Simulation summary

At the r²SCAN+U level, monoclinic K₅CuO₂(O₂) (Cc) shows a crystal density of 2.77 g/cm^3 and a signed distance to the hull of all other phases (positive above) of 67 meV per atom.

At the r²SCAN+rVV10 level, rhombohedral Ba₂Ag₁₇ (R3̄m) shows a crystal density of 9.11 g/cm^3, a signed distance to the hull of all other phases (positive above) of 1 meV per atom, an atomisation energy per atom of 3.15 eV per atom and a N(EF) of 0.22 per eV per atom.

According to r²SCAN+rVV10, rhombohedral Mg₃Sb₄Si(BF₄)₄F₁₈ (R3) has a crystal density of 3.63 g/cm^3 and an atomisation energy per atom of 4.73 eV per atom.

According to r2SCAN meta-GGA, orthorhombic Lu₂BeO₄ (Pnma) has a crystal density of 8.14 g/cm^3, a signed distance to the hull of all other phases (positive above) of 42 meV per atom and an atomisation energy per atom of 6.97 eV per atom.